First-principles data

[rev-vdW-DF2] hydroxylated α-cristobalite SiO2(101) (single silanols, 4.9 OH/nm²), band of the bend of OH bonded to Al and Si (one mode per cell) at the reacting site after the step O-SiMe3* + AlCl3 → O-AlCl2* + SiMe3Cl (earlier: SiMe3(NMe2) binds at O-H and loses NMe2 as HNMe2), 1.6 nm² supercell (remark: not checked against measurements; the product may have lower forms): per-cell infrared absorption intensity for light polarized normal to the surface = 71 km/mol